Calculated properties

* TaN(001)/a-Al2O3/TaN(001) stack with 4.8 extra O atoms per nm², Ta atom (bonded to 1 O at 2.11 Å, 5 N at 2.21 to 2.33 Å and 1 Ta at 2.73 Å; in the electrode's outer plane) in a stack: r2SCAN meta-GGA (remark: one small model of the interface; the stack has a lower, rebuilt form) ground-state Bader charge of Ta 1.82 e